DFT results

Within GW (G0W0 from PBE), bismoclite (bismuth chloride oxide) (pressure: 4 GPa) is found to have a calculated lowest direct bandgap of 3.710 eV. Measurements on BiOCl (P4/nmm) at ambient pressure find a smallest direct gap of 3.5 eV (298 K, optical absorption). Within PBEsol, Pb5C3Ge2 (space group P3m1) (at 1 GPa) is found to have a calculated band gap E_g of 0.00 eV. SiC (space group P-6m2) was studied in PBE (remark: doubtful: it includes the strain energy of another functional's geometry), where its E_f equals 1.04 eV per atom. In the lab, SiC (phase not stated) shows a formation enthalpy of -65.3 kJ/mol (298 K). tetragonal Mn2Cu3 (space group I4/mmm) (+1% axial strain in the [100] direction) was studied in MACE-MPA-0 (machine-learned potential), where its E(ε) − E(0) equals 0.019 meV per atom and its σ (uniaxial, tension positive) equals 0.040 GPa. Al3BN4 (space group P-43m) was studied in PBEsol, where its electron band mass equals 0.46 m_e. orthorhombic Pt2GeSi (space group Pmma) ((001)-plane biaxial strain: +2%) was studied in r2SCAN, where its d_max from Ge to its first coordination shell equals 2.635 Å and its strain perpendicular to the (001) plane equals -1.115 %. monoclinic Te2SiO6 (space group P21/c) was studied in SevenNet-l3i5 (machine-learned potential), where its K_0 equals 37 GPa. Within LDA, cubic dicobalt silicide (space group Fm-3m) is found to have a frequency of the lowest Γ-point optical mode (negative values denote imaginary frequencies) of 243.7 1/cm. Cs2Ge2Cl3Br3 (space group Cm) (+1.2% biaxial strain in the (001) plane) was studied in LDA, where its electron band mass equals 0.11 m_e. cubic Zr3VC4 (space group Pm-3m) (in the Zr3TaC4 lattice) was studied in PBEsol, where its K_0 equals 214 GPa. tetragonal strontium magnesium tungstate (space group I4/m) (under uniaxial strain of +1.6% in the [001] direction, other dimensions fixed) was studied in PBEsol, where its electron band mass equals 1.19 m_e. tetragonal La3Ni2B2N3 (space group I4/mmm) ((001)-plane biaxial strain: +1.2%) was studied in PBEsol, where its density of electronic states g(E) within roughly 0.2 eV on either side of the Fermi level equals 0.352 states/eV per atom, its E(ε) − E(0) equals 2.989 meV per atom and its average in-plane stress (tensile positive) equals 2.937 GPa. Within PBE, VWO5 (space group Pmn21) is found to have a density of electronic states g(E) within roughly 0.4 eV on either side of the Fermi level of 0.193 states/eV per atom, a spin polarization around the Fermi energy of 68.98 % and a maximum site-projected spin moment of 0.845 Bohr magnetons. VPtNi (space group Imm2) was studied in PBEsol, where its V/N equals 12.6 Å3/atom. rhombohedral Li2HfMoO6 (space group R3) was studied in PBEsol, where its V/N equals 10.5 Å3/atom. Ba2TiSnO6 (space group P4/mmm) was studied in r2SCAN (remark: doubtful: it includes the strain energy of another functional's geometry), where its E_f equals -2.94 eV per atom.